Computed values

According to RPBE//rev-vdW-DF2, chd adsorbed on Ir(111) precovered with 2.5 Me-amd per nm² (1.61 nm² cell, Me-amd: N,N'-dimethylacetamidinate, chd: 1,3-cyclohexadiene) (remark: the same calculation in rev-vdW-DF2 missed its lab check on clean surfaces) has an adsorption energy (negative if bound) of 0.97 eV.